Task: estimate the r2SCAN result for an O atom (bonded to 1 In, 1 Ga and 2 Zn; 2.65 Å from the defect) at an O vacancy with one H 2.0 Å away (charge -1; as H on metal; the missing O was bonded to 1 In and 2 Ga; the metals nearest to the vacant site are Ga at 1.5 Å, In at 1.6 Å, Ga at 2.3 Å, Ga at 3.3 Å and Zn at 3.6 Å) in amorphous In-Ga-Zn oxide (In:Ga:Zn = 1:4:1) (remark: such values missed their lab check; a learned potential made the glass; metals trap two of the electrons, and in HSE06 such forms are almost never as stable as charge +1).
Answer: ¹⁷O quadrupole coupling constant (C_Q) 2.29 MHz and EFG tensor asymmetry 0.54

Q: What does LAK on r2SCAN geometries give for an O atom (bonded to 3 In at 2.12 to 2.27 Å) in amorphous In-Zn-O with In:Zn = 5:1 (defect-free, quenched sample 4) (remark: such values missed their lab check; a learned potential made the glass)?
A: The ¹⁷O quadrupole coupling constant (C_Q) is 4.31 MHz.

Q: What does r2SCAN with semicore states give for an O atom (bonded to 4 In at 2.14 to 2.33 Å) in amorphous In₂O₃ (defect-free, quenched sample 5) (remark: such values missed their lab check; a learned potential made the glass)?
A: The ¹⁷O quadrupole coupling constant (C_Q) is -1.83 MHz.

Q: What does r2SCAN with semicore states give for an O atom (bonded to 1 In, 1 Ga and 2 Zn at 1.85 to 2.19 Å) in a-InGaZnO (In:Ga:Zn = 2:3:1) (defect-free, quenched sample 3) (remark: such values missed their lab check; a learned potential made the glass)?
A: The ¹⁷O quadrupole coupling constant (C_Q) is -2.91 MHz.

Q: What does r2SCAN give for an O atom (bonded to 1 Ga and 2 Zn; to 1 Ga and 3 Zn without the defect; 3.12 Å from the defect) at an O vacancy with one H 3.6 Å away (charge -1; as H on metal; the missing O was bonded to 2 In and 1 Ga; the metals nearest to the vacant site are Zn at 1.5 Å, In at 1.9 Å, Zn at 2.1 Å, Zn at 2.6 Å and Ga at 3.0 Å) in a-InGaZnO₄ (cooling rate 270 K/ps) (remark: such values missed their lab check; a learned potential made the glass; metals trap two of the electrons, and in HSE06 such forms are almost never as stable as charge +1; includes a lasting rearrangement of the glass; the sign means little, as η is near 1)?
A: The ¹⁷O quadrupole coupling constant (C_Q) is -3.66 MHz and the EFG tensor asymmetry is 1.

Q: What does HSE06 on r2SCAN geometries give for an O atom (bonded to 2 Ga and 2 Zn; 3.25 Å from the defect) at an O vacancy holding one H (charge -1; as H on metal; the missing O was bonded to 1 In, 1 Ga and 1 Zn; nearest metals Ga at 1.6 Å, Zn at 1.7 Å, In at 2.5 Å, Zn at 3.2 Å and Ga at 3.2 Å) in a-InGaZnO (In:Ga:Zn = 1:2:1) (remark: such values missed their lab check; a learned potential made the glass; metals trap two of the electrons, and in HSE06 such forms are almost never as stable as charge +1)?
A: The ¹⁷O quadrupole coupling constant (C_Q) is -2.29 MHz.

Q: What does r2SCAN with semicore states give for an O atom (bonded to 3 In and 1 Ga at 1.89 to 2.44 Å) in amorphous In-Ga-O with In:Ga = 2:1 (defect-free, quenched sample 6) (remark: such values missed their lab check; a learned potential made the glass)?
A: The ¹⁷O quadrupole coupling constant (C_Q) is -2.74 MHz.

Task: estimate the LAK on r2SCAN geometries result for an O atom (bonded to 3 Ga; 2.92 Å from the defect) at an O vacancy (charge +2; the missing O was bonded to 3 Ga; nearest metals Ga at 1.9 Å, Ga at 2.2 Å, Ga at 2.9 Å, Ga at 3.0 Å and Ga at 3.2 Å) in amorphous Ga₂O₃ (remark: such values missed their lab check; a learned potential made the glass; includes a lasting rearrangement of the glass).
Answer: ¹⁷O quadrupole coupling constant (C_Q) 5.34 MHz

Task: estimate the LAK on r2SCAN geometries result for an O atom (bonded to 1 Ga and 2 Zn; to 1 In, 1 Ga and 1 Zn without the defect; 2.76 Å from the defect) at interstitial H (charge -1; as H on metal; nearest metals Zn at 1.7 Å, In at 1.9 Å, Zn at 2.6 Å, In at 3.2 Å and In at 3.3 Å) in a-InGaZnO (In:Ga:Zn = 5:1:3) (remark: such values missed their lab check; a learned potential made the glass; usually not the lowest form at this charge; includes a lasting rearrangement of the glass).
Answer: ¹⁷O quadrupole coupling constant (C_Q) 4.20 MHz

Task: estimate the r2SCAN result for an O atom (bonded to 3 In and 1 Zn; to 4 In without the defect; 3.05 Å from the defect) at an O vacancy holding one H (charge -1; as H on metal; the missing O was bonded to 4 In; nearest metals In at 2.0 Å, In at 2.4 Å, Zn at 2.6 Å, In at 2.8 Å and In at 2.8 Å) in a-InGaZnO (In:Ga:Zn = 10:1:1) (remark: such values missed their lab check; a learned potential made the glass; it may ionize in a larger cell; metals trap two of the electrons, and in HSE06 such forms are almost never as stable as charge +1; includes a lasting rearrangement of the glass).
Answer: ¹⁷O quadrupole coupling constant (C_Q) 3.75 MHz and EFG tensor asymmetry 0.52

Task: estimate the r2SCAN result for an O atom (bonded to 3 Ga; 2.09 Å from the defect) at an O vacancy holding two H (charge 0; as two H on metals; the missing O was bonded to 3 Ga; nearest metals Ga at 1.7 Å, Ga at 1.9 Å, Ga at 2.0 Å, Ga at 3.2 Å and Zn at 3.2 Å) in amorphous Ga-Zn-O with Ga:Zn = 5:1 (remark: such values missed their lab check; a learned potential made the glass; includes a lasting rearrangement of the glass).
Answer: ¹⁷O quadrupole coupling constant (C_Q) 3.24 MHz and EFG tensor asymmetry 0.47

Q: What does r2SCAN give for an O atom (bonded to 1 In and 3 Zn; 2.62 Å from the defect) (the higher in coupling of 2 such) at an O vacancy with one H 2.7 Å away (charge -1; as H on metal; the missing O was bonded to 4 Zn; the metals nearest to the vacant site are Zn at 1.6 Å, Zn at 1.7 Å, Zn at 1.7 Å, Zn at 2.8 Å and Zn at 3.1 Å) in amorphous In-Zn-O with In:Zn = 1:5 (remark: such values missed their lab check; a learned potential made the glass; metals trap two of the electrons, and in HSE06 such forms are almost never as stable as charge +1)?
A: The ¹⁷O quadrupole coupling constant (C_Q) is 3.99 MHz and the EFG tensor asymmetry is 0.78.

Q: What does r2SCAN with semicore states give for an O atom (bonded to 2 In and 2 Zn at 1.88 to 2.26 Å) in amorphous In-Zn oxide (In:Zn = 1:1) (defect-free, quenched sample 7) (remark: such values missed their lab check; a learned potential made the glass)?
A: The ¹⁷O quadrupole coupling constant (C_Q) is 2.27 MHz.

Q: What does LAK on r2SCAN geometries give for an O atom (bonded to 4 In and 1 Zn; 3.48 Å from the defect) at interstitial H (charge +1; as a hydroxyl; nearest metals In at 2.6 Å, In at 2.6 Å, In at 2.6 Å, In at 2.7 Å and Zn at 2.8 Å) in amorphous In-Zn-O with In:Zn = 2:1 (remark: such values missed their lab check; a learned potential made the glass; includes a lasting rearrangement of the glass)?
A: The ¹⁷O quadrupole coupling constant (C_Q) is -1.76 MHz.

Q: What does r2SCAN give for an O atom (bonded to 1 In, 1 Ga and 1 Zn; 2.57 Å from the defect) at an O vacancy (charge 0; the missing O was bonded to 1 In, 1 Ga and 1 Zn; nearest metals In at 1.8 Å, Ga at 2.5 Å, Zn at 2.6 Å, Zn at 2.7 Å and In at 3.3 Å) in a-InGaZnO (In:Ga:Zn = 3:2:1) (remark: such values missed their lab check; a learned potential made the glass; it may ionize in a larger cell)?
A: The ¹⁷O quadrupole coupling constant (C_Q) is 5.05 MHz and the EFG tensor asymmetry is 0.35.

Task: estimate the HSE06 on r2SCAN geometries result for an O atom (bonded to 1 In and 3 Zn; 2.75 Å from the defect) at an O vacancy (charge +2; the missing O was bonded to 2 In and 2 Zn; nearest metals Zn at 2.1 Å, Zn at 2.5 Å, In at 2.5 Å, Zn at 2.9 Å and In at 2.9 Å) in amorphous In-Zn-O with In:Zn = 1:3 (remark: such values missed their lab check; a learned potential made the glass; includes a lasting rearrangement of the glass).
Answer: ¹⁷O quadrupole coupling constant (C_Q) -2.46 MHz

Task: estimate the LAK on r2SCAN geometries result for an O atom (bonded to 1 In and 3 Zn; 3.43 Å from the defect) at two interstitial H from a split H2 (charge 0; as one H on metal and a hydroxyl; the metals nearest to either H are Zn at 1.7 Å, Zn at 1.8 Å, Ga at 2.3 Å, Zn at 2.5 Å and In at 2.7 Å) in a-InGaZnO (In:Ga:Zn = 1:3:6) (remark: such values missed their lab check; a learned potential made the glass; the sign means little, as η is near 1).
Answer: ¹⁷O quadrupole coupling constant (C_Q) -1.57 MHz

Q: What does LAK on r2SCAN geometries give for an O atom (bonded to 1 In and 2 Ga at 1.90 to 2.07 Å) in amorphous In-Ga-O with In:Ga = 1:2 (defect-free, quenched sample 8) (remark: such values missed their lab check; a learned potential made the glass)?
A: The ¹⁷O quadrupole coupling constant (C_Q) is 3.93 MHz.

Q: What does LAK on r2SCAN geometries give for an O atom (bonded to 4 Zn; 2.21 Å from the defect) at interstitial H (charge +1; as a hydroxyl; nearest metals Zn at 2.4 Å, Zn at 2.4 Å, Zn at 2.5 Å, Zn at 2.6 Å and Zn at 2.8 Å) in amorphous Ga-Zn-O with Ga:Zn = 1:5 (remark: such values missed their lab check; a learned potential made the glass; includes a lasting rearrangement of the glass)?
A: The ¹⁷O quadrupole coupling constant (C_Q) is 2.96 MHz.

Q: What does HSE06 on r2SCAN geometries give for an O atom (bonded to 1 Ga and 2 Zn; 3.44 Å from the defect) at an O vacancy with one H 3.9 Å away (charge -1; as H on metal; the missing O was bonded to 3 Ga; the metals nearest to the vacant site are Ga at 1.3 Å, Ga at 1.5 Å, Zn at 1.8 Å, Zn at 3.2 Å and Zn at 3.3 Å) in amorphous Ga-Zn-O with Ga:Zn = 1:1 (remark: such values missed their lab check; a learned potential made the glass; metals trap two of the electrons)?
A: The ¹⁷O quadrupole coupling constant (C_Q) is 5.17 MHz.

Task: estimate the r2SCAN result for an O atom (neighbours Zn at 1.98 Å (which has 4 O), Zn at 2.02 Å (5 O), In at 2.11 Å (6 O), In at 2.22 Å (6 O); 3.86 Å from the defect) at interstitial H (charge -1; as H on metal; nearest metals In at 1.8 Å, Zn at 1.9 Å, Ga at 2.7 Å, Zn at 2.8 Å and In at 3.6 Å) in amorphous In-Ga-Zn oxide (In:Ga:Zn = 2:1:2) (remark: such values missed their lab check; a learned potential made the glass; usually not the lowest form at this charge; includes a lasting rearrangement of the glass).
Answer: ¹⁷O quadrupole coupling constant (C_Q) 4.91 MHz and EFG tensor asymmetry 0.45

Q: What does HSE06 on r2SCAN geometries give for an O atom (bonded to 1 In and 2 Ga; to 2 In and 2 Ga without the defect; 3.29 Å from the defect) at interstitial H (charge -1; as a hydroxyl; nearest metals Ga at 2.3 Å, Ga at 2.7 Å, Ga at 2.7 Å, Ga at 2.7 Å and In at 2.8 Å) in amorphous In-Ga-O with In:Ga = 1:5 (remark: such values missed their lab check; a learned potential made the glass; metals trap two of the electrons, and in HSE06 such forms are almost never as stable as charge +1; includes a lasting rearrangement of the glass)?
A: The ¹⁷O quadrupole coupling constant (C_Q) is 2.83 MHz.

Task: estimate the HSE06 on r2SCAN geometries result for an O atom (bonded to 1 In, 1 Ga and 1 Zn; 2.81 Å from the defect) at an O vacancy holding one H (charge -1; as H on metal; the missing O was bonded to 1 Ga and 2 Zn; nearest metals Zn at 1.4 Å, Ga at 1.8 Å, Zn at 2.0 Å, Zn at 3.4 Å and In at 3.6 Å) in a-InGaZnO (In:Ga:Zn = 1:1:4) (remark: such values missed their lab check; a learned potential made the glass; it may ionize in a larger cell; metals trap two of the electrons, and in HSE06 such forms are almost never as stable as charge +1).
Answer: ¹⁷O quadrupole coupling constant (C_Q) 5.44 MHz

Task: estimate the r2SCAN result for an O atom (bonded to 4 Zn; 3.46 Å from the defect) at an O vacancy with one H 2.4 Å away (charge -1; as H on metal; the missing O was bonded to 2 In and 2 Zn; the metals nearest to the vacant site are In at 1.8 Å, Zn at 2.2 Å, In at 2.4 Å, Zn at 2.4 Å and Zn at 3.5 Å) in amorphous In-Zn oxide (In:Zn = 1:2) (remark: such values missed their lab check; a learned potential made the glass; it may ionize in a larger cell; metals trap two of the electrons, and in HSE06 such forms are almost never as stable as charge +1).
Answer: ¹⁷O quadrupole coupling constant (C_Q) 1.97 MHz and EFG tensor asymmetry 0.23

Q: What does HSE06 on r2SCAN geometries give for an O atom (bonded to 2 In and 1 Ga; 2.89 Å from the defect) at interstitial H (charge +1; as a hydroxyl; nearest metals Ga at 2.4 Å, In at 2.6 Å, In at 2.7 Å, In at 2.9 Å and In at 3.1 Å) in amorphous In-Ga-O with In:Ga = 3:1 (remark: such values missed their lab check; a learned potential made the glass)?
A: The ¹⁷O quadrupole coupling constant (C_Q) is 6.53 MHz.

Task: estimate the LAK on r2SCAN geometries result for an O atom (bonded to 1 Ga and 2 Zn; 3.38 Å from the defect) at an O vacancy (charge 0; the missing O was bonded to 1 Ga and 3 Zn; nearest metals Zn at 1.4 Å, Ga at 1.7 Å, Zn at 1.9 Å, Zn at 2.4 Å and Zn at 3.4 Å) in amorphous Ga-Zn-O with Ga:Zn = 1:2 (remark: such values missed their lab check; a learned potential made the glass).
Answer: ¹⁷O quadrupole coupling constant (C_Q) 4.41 MHz

Task: estimate the r2SCAN result for an O atom (bonded to 2 In and 2 Zn; 3.63 Å from the defect) at an O vacancy holding one H (charge +1; as H on metal; the missing O was bonded to 1 Ga and 2 Zn; nearest metals Ga at 1.9 Å, Zn at 1.9 Å, Zn at 2.5 Å, Ga at 3.3 Å and Zn at 3.4 Å) in a-InGaZnO (In:Ga:Zn = 1:1:2) (remark: such values missed their lab check; a learned potential made the glass).
Answer: ¹⁷O quadrupole coupling constant (C_Q) 3.42 MHz and EFG tensor asymmetry 0.64

Q: What does r2SCAN give for an O atom (of a hydroxyl; neighbours Ga at 1.92 Å (which has 4 O), Zn at 2.04 Å (4 O), Zn at 2.43 Å (5 O); H at 0.992 Å; 0.99 Å from the defect) at interstitial H (charge -1; as a hydroxyl; nearest metals Zn at 2.3 Å, Ga at 2.4 Å, Ga at 2.5 Å, Ga at 2.7 Å and Ga at 2.8 Å) in amorphous Ga-Zn-O with Ga:Zn = 2:1 (remark: such values missed their lab check; a learned potential made the glass; metals trap two of the electrons; includes a lasting rearrangement of the glass)?
A: The ¹⁷O quadrupole coupling constant (C_Q) is 5.90 MHz and the EFG tensor asymmetry is 0.42.

Q: What does r2SCAN give for an O atom (bonded to 4 Zn; 3.35 Å from the defect) at an O vacancy holding two H (charge +2; as one H on metal and a hydroxyl; the missing O was bonded to 2 In and 2 Zn; nearest metals In at 2.1 Å, In at 2.2 Å, Zn at 2.6 Å, Zn at 3.1 Å and Zn at 3.2 Å) in a-InGaZnO (In:Ga:Zn = 2:1:3) (remark: such values missed their lab check; a learned potential made the glass)?
A: The ¹⁷O quadrupole coupling constant (C_Q) is -2.47 MHz and the EFG tensor asymmetry is 0.64.

Task: estimate the LAK on r2SCAN geometries result for an O atom (bonded to 1 In and 2 Ga; 2.86 Å from the defect) at an O vacancy (charge +2; the missing O was bonded to 2 In, 1 Ga and 1 Zn; nearest metals Zn at 2.3 Å, In at 2.5 Å, In at 2.7 Å, Ga at 2.9 Å and In at 3.1 Å) in a-InGaZnO (In:Ga:Zn = 3:1:1) (remark: such values missed their lab check; a learned potential made the glass).
Answer: ¹⁷O quadrupole coupling constant (C_Q) 4.81 MHz

Task: estimate the LAK on r2SCAN geometries result for an O atom (bonded to 1 In, 1 Ga and 1 Zn; 3.26 Å from the defect) at interstitial H (charge +1; as a hydroxyl; nearest metals Zn at 2.3 Å, In at 2.6 Å, Ga at 2.8 Å, Zn at 2.9 Å and Ga at 2.9 Å) in a-InGaZnO (In:Ga:Zn = 1:3:2) (remark: such values missed their lab check; a learned potential made the glass; includes a lasting rearrangement of the glass).
Answer: ¹⁷O quadrupole coupling constant (C_Q) 3.81 MHz